Simulation summary

* AuBi2F12 (P-1): rVV10 incompressibility 34 GPa
* Y$_{2}$CoZn (P4/mmm): PBEsol formation energy from the elements -0.24 eV atom⁻¹
* ZrCo2Al (Fm-3m), (110) surface, 8.5 Å film: HSE06 calculated VBM–CBM gap 0.00 eV
* Mg$_{4}$GaSn$_{5}$ (P4/mmm), (110) facet, 9.4 Å film: r2SCAN+D3(BJ)-ATM (remark: doubtful) density of electronic states g(E) within roughly 0.2 eV on either side of the Fermi level 0.315 states/eV per atom
* Fe$_{4}$ZnGa (C2/m), (110) facet, 7.0 Å film: r²SCAN density of electronic states g(E) within roughly 0.2 eV on either side of the Fermi level 0.565 states/eV per atom, spin polarization near the Fermi level -34.80 %, largest on-site spin moment 2.763 μ_B
* CaZn3Ge2 (C2/m): HSE06 density of electronic states g(E) within roughly 0.4 eV on either side of the Fermi level 0.173 states/eV per atom
* Ti$_{6}$Sn$_{2}$O (P$\bar{3}$m1), (0001) facet, 9.4 Å film: SOGGA density of electronic states g(E) within roughly 0.2 eV on either side of the Fermi level 1.359 states/eV per atom
* Ba$_{3}$MgAg$_{2}$ (P4/mmm), (110) facet, 11.4 Å film: PBEsol surface energy per unit area 0.44 J/m^2